Computed values

Calculations on a pair made of substitutional aluminum on the zirconium site and substitutional yttrium on the zirconium site in m-ZrO2 (charge -1, spin 1/2, about C1 symmetry, nucleus: Zr with 7 O at 2.03 to 2.35 Å, 2.17 Å from the atom with the most spin) with DD-PBE0 on HSE06 geometries (remark: this charge is never the stable one; the isotropic part lacks core polarization) yield an anisotropic component (A∥ − A_iso)/2 of the ⁹¹Zr hyperfine tensor of -0.82 MHz.